DFT results

We ran HSE06 on a substitutional Au impurity at the Cu site in stannite Cu2HgSnSe4 (1 in 8) and found that its substitution energy is 0.87 eV.
We ran HSE06 on the ordered Cd0.5Zn0.5S (010) surface (space group Pmc2_1, #26) (13.8 Å film) and found that its average nearest-neighbour interatomic distance is 2.386 Å, its extent of the slab's atomic coordinates along the surface normal is 11.76 Å and its separation of the closest pair of atoms is 2.346 Å.